{"formula": "tetragonal Ti₂V₂Pd", "sg": "I4/mmm, tetragonal", "xc": "r²SCAN", "electric field gradient V_zz at Ti [×10²¹ V/m²]": -0.08, "EFG asymmetry (Ti)": 0.00, "magnitude of C_Q(Ti) [MHz]": 0.453, "highest Ti NQR frequency [MHz]": 0.097, "electric field gradient V_zz at V [×10²¹ V/m²]": 3.66, "EFG asymmetry (V)": 0.00}
{"formula": "tetragonal LaMg₂Pd₂", "sg": "I4/mmm, tetragonal", "xc": "r²SCAN", "bulk modulus K [GPa]": 74}